According to PET-OMAD-S (machine-learned potential), Sc$_4$AsTe$_4$ (C2/m, monoclinic) (remark: without LO-TO splitting) has a maximum zone-center phonon frequency (no LO-TO splitting) of 251 cm⁻¹.
At the SevenNet-l3i5+D3(BJ) (machine-learned potential) level, C$_4$Cl$_3$CoO$_4$Ge (R3, rhombohedral) (remark: without LO-TO splitting) shows a maximum zone-center phonon frequency (no LO-TO splitting) of 2107 cm⁻¹.